rock-salt neptunium monosulfide, neutral neptunium-site vacancy (V$_{Np}$), 32-atom cell, S-rich
functional: MACE-MPA-0 (machine-learned potential)
defect formation energy: -1.52 eV

tetragonal ordered YTe$_{0.5}$Se$_{0.5}$ (P4mm, tetragonal), neutral selenium-site vacancy (V$_{Se}$), 32-atom cell, from the pure elements
functional: PET-OMAD-S (machine-learned potential)
remark: doubtful
defect formation energy: 4.13 eV

trigonal potassium tantalum iron oxide (K$_{3}$Ta$_{2}$FeO$_{9}$) (P$\bar{3}$m1, trigonal), neutral oxygen-site vacancy (V$_{O}$) (next to 1 Fe and 1 Ta), 30-atom cell, from the pure elements
functional: r2SCAN+rVV10
remark: doubtful: it includes the strain energy of another functional's geometry
defect formation energy: 1.16 eV

tetragonal Ru-Cu-Al compound RuCuAl$_{4}$ (I4/mmm, tetragonal), neutral aluminum-site vacancy (V$_{Al}$), 24-atom cell, from the pure elements
functional: OFR2
remark: doubtful: it includes the strain energy of another functional's geometry
defect formation energy: 1.29 eV

Ga6Al2P3As5 (Pm), neutral P vacancy (site 2 of 3), 32-atom cell, from the pure elements
functional: PBEsol+D3
remark: doubtful: it includes the strain energy of another functional's geometry
defect formation energy: 3.39 eV

K3LiIrO4 (C2/c), neutral K vacancy (4-fold site), 36-atom cell, from the pure elements
functional: DFT (r2SCAN)
defect formation energy: 2.61 eV

rhombohedral lithium cadmium phosphide (Li$_{4}$CdP$_{2}$) (R$\bar{3}$m, rhombohedral), neutral lithium-site vacancy (V$_{Li}$) (6-fold site), 28-atom cell, from the pure elements
functional: PBEsol+D3
defect formation energy: 2.17 eV

monoclinic Al$_{6}$PAs$_{5}$ (Cm, monoclinic), neutral aluminum-site vacancy (V$_{Al}$) (site 3 of 4), 36-atom cell, from the pure elements
functional: DFT (LDA)
remark: doubtful: it includes the strain energy of another functional's geometry
defect formation energy: 4.59 eV

cubic Hf-Fe-Pd compound HfFe$_{4}$Pd (F$\bar{4}$3m, cubic), neutral hafnium-site vacancy (V$_{Hf}$), 24-atom cell, from the pure elements
functional: DFT (r2SCAN)
defect formation energy: 4.08 eV

trigonal Fe$_{6}$SiGe$_{2}$ (P31m, trigonal), neutral iron-site vacancy (V$_{Fe}$) (4-fold site), 27-atom cell, from the pure elements
functional: hybrid DFT (HSE06)
remark: doubtful: it includes the strain energy of another functional's geometry
defect formation energy: 0.04 eV

tetragonal Au-Zn-In compound Au$_{14}$ZnIn (P4/mmm, tetragonal), neutral boron in an interstitial position (B$_{i}$), 32-atom cell, from the pure elements
functional: vdW-DF-C09
remark: doubtful: it includes the strain energy of another functional's geometry
defect formation energy: 1.61 eV

tetragonal Pt-Pd-Zn compound Pt$_{2}$PdZn$_{4}$ (I4/mmm, tetragonal), neutral palladium-site vacancy (V$_{Pd}$), 28-atom cell, from the pure elements
functional: hybrid DFT (HSE06)
remark: doubtful: it includes the strain energy of another functional's geometry
defect formation energy: 1.00 eV